Calculated properties

Compound, System, Functional, Remark, Result
"bare TaN(100), cubic phase, distorted", "reaction C2H3O2* + H2 → AcOH + H* at a full inhibitor layer of acetic acid (bound by AcOH → C2H3O2* + ½ H2; 5.2 per nm²), lateral cell area 1.54 nm², under 10 Pa of gas", transition-state theory on r2SCAN+rVV10, this method missed its lab check on layers' densities and losses; a structure isn't fully relaxed; the ideal slab's distortion is peculiar to this cell; the top comes before the co-reactant splits, "kB T² d ln k/dT for the reaction from the adsorbed state at 250 °C 1.24 eV; log10(ν / s⁻¹) of the reaction out of the adsorbed state at 250 °C 12.4; log10 of the surface reaction rate constant relative to the adsorbed state, k in s⁻¹, T = 250 °C 0.5; log10 of the backward rate constant (s⁻¹) at 250 °C 11.9; log10 of the reactive sticking probability at 250 °C -24.7"
amorphous MoO3 with 4.1 OH/nm² (model of the native oxide on Mo), "reaction O-H* + MoCl5 → O-MoCl4* + HCl at a full inhibitor layer of acetic acid (bound by AcOH + OH* → C2H3O2* + H2O; 4.1 per nm²), less one molecule per cell,, lateral cell area 1.46 nm², under 10 Pa of gas", transition-state theory on optB88-vdW//r2SCAN+rVV10, "not checked against measurements; from a constrained structure, not a true saddle; one patch of a glass that a learned potential made; the products lie above the transition state; the reference layer relaxed to a lower form; with estimated vibrations", "kB T² d ln k/dT for the reaction from the adsorbed state at 400 °C 0.45 eV; log10 of the surface reaction rate constant relative to the adsorbed state, k in s⁻¹, T = 400 °C 9.9"
bare Pt(111) slab, "reaction MoCl5 → MoCl4* + Cl* at a full inhibitor layer of butanal (bound by butanal → C4H7O* + ½ H2; 5.4 per nm²), lateral cell area 1.67 nm², under 10 Pa of gas", transition-state theory on optB88-vdW//r2SCAN+rVV10, "not checked against measurements; the adsorbed precursor is ionized, so this holds only at about one per cell; the inhibitors move aside, over an unknown barrier; the reference layer relaxed to a lower form; with estimated vibrations", "kB T² d ln k/dT for the reaction from the adsorbed state at 400 °C 1.86 eV; log10 of the surface reaction rate constant relative to the adsorbed state, k in s⁻¹, T = 400 °C -2.1; log10 of the gross forward rate per site in s⁻¹ at 400 °C, not corrected for the reverse reaction -8.3"
amorphous Al2O3 with 7.2 OH per nm², "reaction O-H* + RuO4 → O-RuO3(OH)*, 1.11 nm² cell, gas at 10 Pa", transition-state theory on rev-vdW-DF2//r2SCAN+rVV10, this method missed its lab check on sticking probabilities; includes a surface proton's move; one patch of a glass that a learned potential made; the slab has a lower form, "kB T² d ln k/dT for the reaction from the adsorbed state at 250 °C 1.41 eV; log10 of the surface reaction rate constant relative to the adsorbed state, k in s⁻¹, T = 250 °C -1.7; log10 of the gross forward rate per site in s⁻¹ at 250 °C, not corrected for the reverse reaction -7.9"
amorphous SiO2 with 4.1 OH per 100 Å² of surface, "reaction O-H* + Ir(MeCp)(chd) → O-Ir(chd)* + MeCpH (Ir(MeCp)(chd) = (1,3-cyclohexadiene)(methylcyclopentadienyl)iridium), lateral cell area 1.45 nm², under 10 Pa of gas", transition-state theory on HSE06-D3(BJ)//r2SCAN+rVV10, r2SCAN+rVV10 missed its lab check on sticking probabilities; a lower path may exist; one patch of a glass that a learned potential made; the slab has a lower form, "kB T² d ln k/dT for the reaction from the adsorbed state at 250 °C 1.85 eV; log10 of the surface reaction rate constant relative to the adsorbed state, k in s⁻¹, T = 250 °C -4.7; log10 of the backward rate constant (s⁻¹) at 250 °C 3.8; log10 of the reactive sticking probability at 250 °C -12.4"
"Si0.5Ge0.5(100), with OH on each dimer's Si and H on its Ge, on alternate sides of the row", "reaction Ru(tmm)(CO)3 → Ru(tmm)(CO)2* + CO (Ru(tmm)(CO)3 = tricarbonyl(trimethylenemethane)ruthenium) at a full inhibitor layer of (dimethylamino)trimethylsilane (bound by SiMe3(NMe2) + H* → SiC3H9* + C2H7N; 3.3 per nm²), less one molecule per cell,, 1.22 nm² cell, gas at 10 Pa", transition-state theory on rev-vdW-DF2//r2SCAN+rVV10, "not checked against measurements; a spectator ligand has slipped on or left its metal; from a constrained structure, not a true saddle; one random arrangement of the alloy; the constraint may raise the top; the true top may be higher; with estimated vibrations", "kB T² d ln k/dT for the reaction from the adsorbed state at 250 °C 2.04 eV; log10 of the surface reaction rate constant relative to the adsorbed state, k in s⁻¹, T = 250 °C -7.6; log10 of the reactive sticking probability at 250 °C -21.9"
bare W(110), "reaction MoF6 → MoF5* + F* at a full inhibitor layer of butanethiol (bound by BuSH → C4H9S* + ½ H2; 6.1 per nm²), 1.48 nm² cell, gas at 10 Pa", transition-state theory on rev-vdW-DF2//r2SCAN+rVV10, "not checked against measurements; each molecule is taken to wait as the bound ion; from a constrained structure, not a true saddle; other bonds change too; the adsorbed precursor is ionized, so this holds only at about one per cell; the inhibitors move aside, over an unknown barrier; the top may be a constrained point on the way into the layer; with estimated vibrations", "kB T² d ln k/dT for the reaction from the adsorbed state at 400 °C 2.34 eV; log10 of the surface reaction rate constant relative to the adsorbed state, k in s⁻¹, T = 400 °C -5.4"
bare Cu(111) slab, "reaction Ru(EtCp)2 → C14H17Ru* + H* (by C-H scission; Ru(EtCp)2 = bis(ethylcyclopentadienyl)ruthenium) at a full inhibitor layer of thiophene (bound by thiophene → C4H3S* + ½ H2; 4.7 per nm²), less one molecule per cell,, lateral cell area 1.48 nm², under 10 Pa of gas", transition-state theory on rev-vdW-DF2//r2SCAN+rVV10, not checked against measurements; with estimated vibrations, "kB T² d ln k/dT for the reaction from the adsorbed state at 250 °C 1.75 eV; log10 of the surface reaction rate constant relative to the adsorbed state, k in s⁻¹, T = 250 °C -3.0; log10 of the backward rate constant (s⁻¹) at 250 °C 6.4; log10 of the reactive sticking probability at 250 °C -14.4"